First-principles data

Formula, Space group, System, lab value, Functional, Remark, Vacuum work function [eV]
TiGeSi, "Fdd2, orthorhombic", "(100) surface plane, 4.9 Å film", -, PBEsol, -, 4.73
rock-salt niobium carbide, -, "(001) surface plane, 9.0 Å film", NbC (Fm-3m): work function = 3.8 eV, PBE, -, 3.60
PdAuSn2, "P-3m1, trigonal", "(10-10) surface plane, 7.3 Å film", -, PBE, -, 4.08
Ti2NbCN2, Immm, "(001) surface, 9.1 Å film", -, PBE, -, 3.02
PtPdGeSi, "Pmn21, orthorhombic", "(100) surface plane, 3.6 Å film", -, PBEsol, -, 4.81
HfPtGe2, Pmn21, "(100) surface, 5.8 Å film", -, r2SCAN, -, 4.40
Fe2PtPd, Pmmm, "(110) surface, 8.7 Å film", -, WC, -, 4.83
Li2ScAg2, "C2/m, monoclinic", "(110) surface plane, 6.9 Å film", -, PBEsol, -, 2.88
CoZnTe2, "P-3m1, trigonal", "(10-10) surface plane, 10.9 Å film", -, PBEsol, -, 4.71
Ti2NbN3, "C2/m, monoclinic", "(100) surface plane, 12.9 Å film", -, PBEsol, -, 3.11
Hg2In, "I4/mmm, tetragonal", "(100) surface plane, 9.2 Å film", -, optB88-vdW, -, 4.36
WGeSi, "Cmcm, orthorhombic", "(001) surface plane, 7.0 Å film", -, PBE, -, 4.34
ReSTe, F-43m, "(001) surface, 15.3 Å film", -, LDA, -, 4.99
WCoB, "Pnma, orthorhombic", "(001) surface plane, 9.8 Å film", -, PBE, -, 4.15
CoNiGeSi, "Pmc21, orthorhombic", "(010) surface plane, 11.6 Å film", -, r2SCAN, -, 4.31
TiNbMo2, Imm2, "(010) surface, 6.6 Å film", -, PBE, -, 4.53
Hg2AsI, "R3m, rhombohedral", "ultrathin sheet, 2 layers", -, PBE+D3(BJ), doubtful, 3.70
half-Heusler NbRuSb, "F-43m, cubic", "(110) surface plane, 10.9 Å film", -, PBE, -, 4.14
NbBiCl, "P3m1, trigonal", "ultrathin sheet, 2 layers", -, rev-vdW-DF2, -, 4.07
Cu2Sb-type MnAlGe, P4/nmm, "(100) surface, 7.7 Å film", -, LDA, -, 4.57
delafossite AgRhO2, -, "(11-20) surface plane, 4.7 Å film", -, PBE, -, 4.50
HfZrCN, "P3m1, trigonal", "(11-20) surface plane, 4.8 Å film", -, PBE, -, 3.41
FeCo, -, "(110) film, about 8 Å thick", -, PBE, -, 4.88
C40 tungsten disilicide, -, "(0001) surface plane, 6.6 Å film", WSi2 (I4/mmm): work function = 4.62 eV, rev-vdW-DF2, -, 4.60
TiNb2N3, "Cmcm, orthorhombic", "(010) surface plane, 22.9 Å film", -, r2SCAN, -, 3.72
TiVSi4, Amm2, "(010) surface, 6.9 Å film", -, LDA, -, 4.73
Ta3CN2, "Amm2, orthorhombic", "(010) surface plane, 13.7 Å film", -, PBEsol, -, 4.45
TaMoN2, -, "slab cut parallel to the (10-10) plane, about 8 Å thick, with C for the outermost N", -, PBE, -, 4.64
TaMoGe2Si2, -, "(100) film, about 8 Å thick (on the ordered crystal's own axes), with Pd for the outermost Ge", -, PBE, -, 4.46
tantalum disilicide, -, "slab cut parallel to the (0001) plane, about 9 Å thick", -, PW91, -, 4.25
MoReS4, "Pmma, orthorhombic", "ultrathin sheet, 1 layer", -, PBE+D3(BJ), -, 4.53
alpha-iron, -, "(111) surface plane, 5.7 Å film", "work function = 4.81 eV (bcc, single crystal, (111) face, photoemission)", PBEsol, -, 3.61